Calculations on interstitial O near the Si(001)/Si2N2O interface (interface 2, 0.6 Å deep in Si, 2 bonded Si neighbours when charged 0, 2 when charged -2) with TASK (remark: one site in one model; one charge is only metastable; the defect moves or rebonds away from this site; the same calculation in HSE06 missed its lab check) yield a transition level above valence band of Si (0/-1) of 4.09 eV.
Calculations on interstitial H near the Si(110)/SiO2 interface (z = 4.4 Å into a-SiO2 (z = 0 at interface 1), nearest bonded atoms 1 O at q = +1 and 1 Si at q = -1) with r²SCAN (remark: one site in one model; its rebonding leaves an atom further out short of a bond; its depth differs with its charge; the same calculation in HSE06 missed its lab check) yield a transition level above valence band of Si (+1/-1) of 0.21 eV.